[r2SCAN+D3(BJ)] Hf2TiSnS8 in C2/m, sheet, 1 layer: mean nearest-neighbour distance = 2.486 Å, thickness between the outermost atoms = 3.168 Å, a = 3.590 Å, b-axis length = 12.47 Å
[r2SCAN] Sc3Ni2In4 in P-6, Cd_In center (11-fold site), 1 of 12 replaced: substitutional energy = 0.24 eV
[PBEsol] ScTiSnN in P-3m1, C substituting for N (next to 6 Ti), 1 in 8: D(E) averaged from about 0.4 eV below to about 0.4 eV above EF = 0.483 states/eV per atom
[PBEsol] SrNiSi in P4/nmm, Va_Sr^{0} center, 24-atom supercell, elemental reference states: formation energy E_f = 2.59 eV
[r2SCAN+rVV10] CuSiO3 in Pmma (remark: not the ground state): largest single-site spin moment (m_max) = 0.723 Bohr magnetons
[r2SCAN] Fe5Ni6Si in C2/m, Va_Ni^{0} center (next to 6 Fe, 4 Ni and 2 Si), cell size N_atoms = 24: D(E) averaged from about 0.4 eV below to about 0.4 eV above EF = 0.608 states/eV per atom, spin polarization near EF = -46.39 %, net magnetic moment of the simulation cell (spin only) = 35.51 Bohr magnetons, largest single-site spin moment (m_max) = 3.035 Bohr magnetons
[PET-OMat-S (machine-learned potential)] AlSiP in P3m1, Hg_Al center (next to 3 P and 1 Si), 1 of 18 replaced: substitutional energy = 1.81 eV
[HSE06] InAl3PAs3 (11-20) in P3m1, film thickness 8.1 Å: computed bandgap = 2.29 eV
[vdW-DF2] NbV4W5 in P4/mmm, (110) surface, 4.4 Å film: D(E) averaged from about 0.2 eV below to about 0.2 eV above EF = 1.450 states/eV per atom
[BEEF-vdW] hexagonal YSi2, Pd_Si center, 1 of 16 replaced: substitutional energy = -2.68 eV
[PET-OMat-S (machine-learned potential)] Ir5RhPt2Al8 in Fmmm: formation energy per atom = -0.95 eV per atom
[HSE06] Ta4IrCo in P4/mcc, (101) surface, 9.8 Å film: computed bandgap = 0.00 eV